PET-OMAD-S (machine-learned potential) gives Zr2TaNbO8F2 (P2) a volume of 13.2 Å³ per atom.